Simulation summary

- tetragonal Ru2Ta2La in I4/mmm, no. 139: r2SCAN unscreened plasma energy of free electrons 3.70 eV, least unscreened plasma energy over polarisations 3.01 eV, lowest plasmon 13.31 eV, sunlight absorbed by an opaque piece 45 %, daylight through a 10 nm film 22 %, width of hyperbolic range 0.00 eV
- PdMo6Te6 in C2: r2SCAN+rVV10 states at Fermi level with spin-orbit coupling 0.50 per eV per atom
- monoclinic Al6Ga2Mg in C2/m, no. 12: r2SCAN interband ε2 (3 eV) 6.8, interband ε2 (5 eV) 1.3
- monoclinic NbBa2F8 in Cm, no. 8: r2SCAN electron mass (along c) 9.1 m_e
- γ1-Cr5Al8 in I-43m: r2SCAN nearest neighbours (Cr–Al) 2.59 Å
- monoclinic PuTl2I4Br2 in C2/m, no. 12: r2SCAN+rVV10 sizes of spin moments (with spin-orbit coupling, Pu) 3.91 μB, net spin moment (with spin-orbit coupling) 3.90 μB per formula unit
- monoclinic VCsF5 in C2/c, no. 15: HSE06 calculated least direct gap 3.34 eV
- tetragonal ZrPbO4 in I41/a, no. 88: r2SCAN electrons per atom (filled shells, Pb 6s) 0.9, band centre from the valence band top (filled shells, Pb 6s) -6.75 eV, electrons per atom (filled shells, Pb 6p) 0.9, band centre from the valence band top (filled shells, Pb 6p) -3.30 eV, electrons per atom (filled shells, Zr 4d) 1.7, band centre from the valence band top (filled shells, Zr 4d) -2.82 eV
- monoclinic BaAs2S4 in Cc, no. 9: HSE06 calculated band gap 2.81 eV
- monoclinic Ra6Te5S in C2/m, no. 12: r2SCAN+rVV10 calculated least direct gap with spin-orbit coupling 2.06 eV
- tetragonal TlPt5Si in P4/mmm, no. 123: r2SCAN electrons per atom (filled shells, Si 3p) 2.8, band centre from the Fermi level (filled shells, Si 3p) -4.98 eV
- monoclinic Pt2CoRb2S4 in C2/m, no. 12: r2SCAN+rVV10 shifted to the HSE06 gap refractive index at 589 nm (along b) 2.57, refractive index at 589 nm (at 60° from c) 2.67, refractive index at 589 nm (at 30° from a) 2.95